Simulation summary

| formula | space group | system | method | remark | result |
|---|---|---|---|---|---|
| TiSi2 | P6222 | C40 structure, in shear on (0001) along [01-10], other stresses relaxed | DFT-PBEsol | not checked against measurements | engineering shear strain at the peak stress 24.5 % |
| IrSi | No. 62 | vacancy-mediated beryllium diffusion, substitutional on the Si site, paired with a Si vacancy, b < a < c setting, chemical potentials limited by the elemental phases or spontaneous vacancy formation, competing compounds neglected | optB86b-vdW on r²SCAN geometries | the same calculation in r2SCAN missed its lab check; diffusion in real samples may be far faster | activation energy of diffusion with equilibrium vacancies (Ir-rich) 2.86 eV; activation energy of diffusion with equilibrium vacancies (Si-rich) 4.16 eV |